Calculated properties

[r²SCAN] monoclinic Cu7La8O19 (space group C2/c): electron effective mass along a = 2.7 m_e, effective electron mass in the b direction = 8.1 m_e
[r²SCAN] hexagonal Al3Ge2Mg3Zn (space group P-62m): formation energy = -0.12 eV per atom
[r²SCAN] orthorhombic N2Sc7Sn3 (space group Cmmm): dNN(Sc–N) = 2.19 Å, dNN(Sc–Sn) = 3.07 Å
[r²SCAN] orthorhombic Al9Ir3Y2 (space group Cmcm): volume-normalised absorption cross-section of a small spherical particle in water over 400–700 nm = 9.4 μm²/μm³, volume-normalised absorption cross-section of a small spherical particle in water over 700–1350 nm = 6.1 μm²/μm³
[r²SCAN] monoclinic MnS2Se2V2 (space group C2/m): shear elastic modulus = 42.2 GPa, E-modulus = 106 GPa, Poisson's ratio (μ) = 0.26, density = 4.85 g/cm3, bulk modulus B = 71.9 GPa, AU = 0.60
[r²SCAN] tetragonal AgAu12Mg3 (space group P4/mmm): dNN(Mg–Au) = 2.87 Å, shortest Au–Au bond length = 2.89 Å, dNN(Ag–Au) = 2.91 Å
[r²SCAN] hexagonal O3PtSr (space group P63mc): dNN(Pt–O) = 2.02 Å, dNN(Sr–O) = 2.56 Å
[r²SCAN] Fe3Pt13 (space group Amm2): elastic stiffness C11 = 381 GPa, elastic stiffness C12 = 175 GPa, elastic stiffness C13 = 186 GPa, elastic stiffness C22 = 359 GPa, elastic stiffness C23 = 183 GPa, elastic stiffness C33 = 375 GPa
[r²SCAN] orthorhombic Ba3GaInSi2 (space group Imm2): number of 5p electrons per barium atom in filled states = 6.0, EF-referenced center of mass of the occupied Ba 5p partial DOS = -13.94 eV, number of 5s electrons per indium atom in filled states = 1.2, EF-referenced center of mass of the occupied In 5s partial DOS = -5.89 eV, number of 5p electrons per indium atom in filled states = 2.5, EF-referenced center of mass of the occupied In 5p partial DOS = -2.57 eV
[r2SCAN+rVV10] trigonal MnTaTe4 (space group P-3m1): imaginary dielectric function ε2 (interband only) at 3 eV = 7.8, imaginary dielectric function ε2 (interband only) at 5 eV = 8.6
[r2SCAN+U+rVV10] TlScVCl6 (space group P-31c): number of 6s electrons per thallium atom in filled states = 2.0, occupied Tl 6s band center relative to the valence band maximum = -4.19 eV, number of 6p electrons per thallium atom in filled states = 0.7, number of 3d electrons per scandium atom in filled states = 1.5, number of 3d electrons per vanadium atom in filled states = 3.6, occupied V 3d band center relative to the valence band maximum = -0.86 eV
[r²SCAN] monoclinic AsCrO6Tl (space group C2): number of 4s electrons per arsenic atom in filled states = 0.7, occupied As 4s band center relative to the valence band maximum = -10.06 eV, number of 4p electrons per arsenic atom in filled states = 1.1, occupied As 4p band center relative to the valence band maximum = -6.32 eV, number of 2p electrons per oxygen atom in filled states = 4.9, occupied O 2p band center relative to the valence band maximum = -3.70 eV